Computed values

Crystal, Symmetry, Case, Functional, Remark, Result, measured
Ni₂AuAg(010) surface, #12, d_slab = 6.9 Å, DFT-PBE, -, avg. NN distance rNN 2.552 angstrom; film thickness (nucleus to nucleus) 5.758 angstrom; shortest interatomic distance d_min 2.403 angstrom, -
ZrTi₄N₅, #87, "substitutional vanadium on the titanium site, substituted fraction x = 1/16", DFT-PBEsol, -, lattice parameter a 6.767 angstrom; unit-cell edge length c 4.285 angstrom; mean dopant-site bond length (CN = 6) 2.130 angstrom; lattice volume change on a per-atom basis -0.385 %, -
α-quartz silicon(IV) oxide(0001) surface, -, d_slab = 9.2 Å, DFT-PBE, -, surface energy 2.20 J/m², "SiO2 (quartz, P3121): mean surface energy 0.78 J/m² (powder)"
CaMg(100) surface, #65, d_slab = 3.9 Å, DFT-PBE, -, workfunction 3.01 eV, -
GaGeTe, -, "neutral Te vacancy in a sheet, 24-atom cell", DFT (r2SCAN), doubtful, conduction band minimum below the vacuum level 4.61 eV, -
magnesium monosulfide(101̄0) surface, #186, d_slab = 10.3 Å, DFT-PBEsol, doubtful: it includes the strain energy of another functional's geometry, surface energy 0.75 J/m², -
rhombohedral moly disulfide, -, "sheet, 2 monolayers", non-SCC DFTB+LJ (tight binding), -, calculated bandgap energy 1.80 eV, -
Nb₂WMo₂(0001) surface, #166, d_slab = 9.2 Å, DFT-PBEsol, -, D(E) averaged from about 0.2 eV below to about 0.2 eV above EF 0.900 states/eV per atom, -
Hf₂SSe₂Te, #156, "substitutional antimony on the tellurium site (Sb_Te), substituted fraction x = 1/4", r2SCAN+rVV10, -, D(E) averaged from about 0.4 eV below to about 0.4 eV above EF 0.367 states/eV per atom, -
rutile iridium(IV) oxide(100) surface, -, d_slab = 13.5 Å, DFT-PBE, -, D(E) averaged from about 0.2 eV below to about 0.2 eV above EF 0.702 states/eV per atom, -
TiVO4, P-421m, -, DFT-PBEsol, without LO-TO splitting, highest optical phonon frequency at Γ 737 1/cm, -
graphite (carbon), #194, -, rev-vdW-DF2, -, lattice parameter a 2.466 angstrom; unit-cell edge length c 6.614 angstrom; calculated density 2.291 g/cm3; avg. NN distance rNN 1.424 angstrom; mean layer spacing 3.307 angstrom, "a = 2.461, c = 6.708 Å (graphite, 288 K, X-ray diffraction), density 2.25 g/cm³ (graphite, fibre)"
Au2InSn2Sb, P-4m2, "neutral Sb vacancy, 24-atom cell", DFT-PBEsol, -, D(E) averaged from about 0.4 eV below to about 0.4 eV above EF 0.433 states/eV per atom, -
Al₅GaSb₆(010) surface, #8, d_slab = 13.2 Å, DFT (r2SCAN), -, avg. NN distance rNN 2.662 angstrom; film thickness (nucleus to nucleus) 11.49 angstrom; shortest interatomic distance d_min 2.644 angstrom, -
ScCoTeSe(112̄0) surface, #156, d_slab = 7.4 Å, BLYP, -, workfunction 4.05 eV, -
CaCrO4, I41/amd, "(110) surface, 7.8 Å film", DFT-PBE, doubtful, conduction band minimum below the vacuum level 5.25 eV, -
diamond-cubic Ge, Fd-3m, "(001) surface, 4.3 Å film, hydrogen-capped", r2SCAN+D3(BJ), -, ionisation energy 5.59 eV, -
W₂MoSi₆(001) surface, #69, d_slab = 6.8 Å, DFT-PBE, -, D(E) averaged from about 0.2 eV below to about 0.2 eV above EF 0.694 states/eV per atom, -
CdNiO2, P3m1, "(11-20) surface, 9.8 Å film", PET-OMat-S (machine-learned potential), -, surface energy 0.60 J/m², -
Sn2SSe, Pmc21, "sheet, 3 layers", PBE0@PBE, -, calculated bandgap energy 1.85 eV, -
ScGaAlN₃, #156, "neutral interstitial nitrogen (Nᵢ), 36-atom supercell", PBE0, -, calculated gap between the highest occupied and lowest unoccupied levels 2.763 eV; total spin moment ms of the cell 1 μ_B; max. atomic spin moment ms 0.435 μ_B, -
HfSeTe, #156, "sheet, 4 monolayers", DFT (LDA), -, D(E) averaged from about 0.2 eV below to about 0.2 eV above EF 0.229 states/eV per atom, -
GaAl5P3As3, P3m1, "O substituting for P (site 1 of 3), 1 in 9", DFT (r2SCAN), -, calculated gap between the highest occupied and lowest unoccupied levels 0.314 eV, -
Mo₄S₄SeTe₃, #156, "substitutional chlorine on the sulfur site (Cl_S) (site 3 of 4), dopant: Cl, 25%", rVV10, -, D(E) averaged from about 0.4 eV below to about 0.4 eV above EF 0.299 states/eV per atom, -
Ge₂Si₅C, #82, "neutral germanium on the silicon site (Ge_Si) (next to 1 C), 32-atom supercell, elemental reference states", DFT-PBE, -, defect formation energy 0.25 eV, -
InAlN2, I-42d, "(110) surface, 6.6 Å film", PW91, doubtful: it includes the strain energy of another functional's geometry, surface energy 1.76 J/m², -
trigonal Se, P3221, "Sb substituting for Se, 1 in 27", PBE+D3(BJ), -, lattice parameter a 4.066 angstrom; unit-cell edge length c 5.159 angstrom; mean dopant-site bond length (CN = 2) 2.677 angstrom; lattice volume change on a per-atom basis 0.783 %, -
aluminium antimonide, #216, "substitutional tellurium on the antimony site (Te_Sb), dopant: Te, 6.25%", DFT (LDA), -, calculated maximum gap around the Fermi energy 1.108 eV; calculated gap between the highest occupied and lowest unoccupied levels 0.000 eV, undoped AlSb (F-43m): band gap 1.63 eV (300 K)
Mn₂IrPt(001) surface, #12, d_slab = 4.3 Å, revPBE, not the ground state; doubtful: it includes the strain energy of another functional's geometry, surface energy 1.38 J/m², -
MoAl₂(010) surface, #65, d_slab = 12.1 Å, PW91, doubtful: it includes the strain energy of another functional's geometry, surface energy 1.84 J/m², -
LaYRh₆B₂, #123, -, DFT-PBE, -, E_f -0.73 eV atom⁻¹, -
Na2Cd3S4, P-43m, "Mg substituting for Na (site 2 of 2), 1 in 8", DFT-PBE, -, calculated maximum gap around the Fermi energy 1.500 eV; calculated gap between the highest occupied and lowest unoccupied levels 0.000 eV, -